Computed values

1. wurtzite-stannite Cu2ZnGeS4 (Pmn21), Ga substituting for Ge, 1 in 4: HSE06 calculated largest gap near E_F 1.817 eV, calculated energy gap between occupied and unoccupied states 0.000 eV; vs experimental value: undoped Cu2ZnGeS4 (wurtz-stannite, Pmn21): band gap = 2.25 eV (direct)
2. (100) Zr₃Ni surface (Cmcm), 8.0 Å film: r²SCAN work function φ 3.3 eV